First-principles data

crystal	symmetry	case	functional	result	measured
Cs3SeS4	P1	-	r2SCAN+rVV10	calculated density 3.64 g/cm³; E_hull (compound itself excluded from the hull) 31 meV per atom; cohesive energy per atom 3.10 eV per atom	-
Ni3Ga2Ge	P6/mmm	-	DFT (r2SCAN)	calculated density 7.75 g/cm³; cohesive energy per atom 4.24 eV per atom; N(EF) 0.533 per eV per atom	-
MnF2	Pca2_1	-	r2SCAN+U	calculated density 4.35 g/cm³	MnF2 (P42/mnm): density 3.98 g/cm³ (single crystal)
Sr4Ru7Sb8 (1 0 0)	Pmma	slab: large	RPBE	hydrogen adsorption energy calculated with the RPBE functional -0.17 eV; adsorption energy of CH3 calculated with the RPBE functional 0.58 eV; RPBE adsorption energy of H relative to that of CH3 -0.75 eV	-